Simulation summary

At the RPBE level, a (110) slab of Co1 Ga1 Ru1 Ti1 [F-43m, no. 216] shows an OH adsorption energy (RPBE) of -0.81 eV, a RPBE adsorption energy of Cl of -1.65 eV and a ΔE(*Cl) − ΔE(*OH) (GGA-RPBE) of -0.836 eV.

At the band alignment in G0W0 (on r²SCAN's bands) level, a (10-1) slab of Ca3 Ga3 N5 [P-1, no. 2] shows a G0W0 ionization potential of 4.37 eV, an E_vac − E_CBM (G_0W_0) of 1.18 eV, a conduction-band margin for H₂ generation at pH 7 from one-shot GW of 2.85 eV, a depth of the G₀W₀ valence band maximum below the water oxidation level at pH 7 of -0.89 eV and a min(HER margin, OER margin) at pH = 7 (G0W0, lowest-energy facet) of -0.89 eV.

According to r²SCAN+rVV10, Al1 Na1 Po2 [I4/mcm, no. 140] has a volume per atom of 30.9 Å^3/atom.

According to r²SCAN+rVV10, Bi4 S5 Te1 [Cm, no. 8] has an exfoliation energy normalised by in-plane area of 17.1 meV/Å^2.

According to HSE, K6Na3AlSb4 [P63/mmc] has a calculated electronic band gap of 1.42 eV.

According to r²SCAN, As1 Ba1 In1 [P4/nmm, no. 129] has an E_f of -0.89 eV/atom.

Experimentally, ScBO3 (R-3c) has a density of 3.45 g/cm³ (calcite type). At the HSE level, calcite-type scandium borate shows a calculated Eg^dir of 6.29 eV, a calculated density of 3.44 g/cc and an energy above the lowest-energy combination of other phases of -20 meV per atom.

At the r²SCAN level, aeschynite-type calcium metaniobate shows a self-trapping energy EST for electrons of 0.27 eV, a self-trapped electron level depth of 0.75 eV and an electron self-trapping energy at a metal or metalloid site of 0.27 eV.

Experimentally, SiO2 (alpha quartz, P3121) has a formation enthalpy of -910.94 kJ/mol. According to r²SCAN, SiO2 [Pm-3m] has an E_f of -3.00 eV/atom.

At the r²SCAN level, a (11-20) slab of Ir1 Nb1 Si1 [P-62m, no. 189] shows a surface energy γ of 2.50 J/m2.

According to r²SCAN, a (110) slab of Al1 Rh6 Ti5 [Immm, no. 71] has a surface energy γ of 2.32 J/m2.

At the r²SCAN level, a (321) slab of Ga1 Nb5 Sb2 [I4/mcm, no. 140] shows a workfunction of 4.06 eV.